DFT results

hydrogen interstitial close to the amorphous Al2O3/amorphous SiO2 interface, 3.0 Å from interface 1 in a-Al2O3, bonded to 1 O for q = +1 and to 2 Al for q = -1 | HISS (remark: one site in one model; a metastable level in HSE06; includes a wider rearrangement of the stack; the H stays a proton, with its electrons on the stack's own atoms; the same calculation in HSE06 missed its lab check) | thermodynamic transition level ε(0/-1) relative to the valence band maximum of amorphous Al2O3: 3.54 eV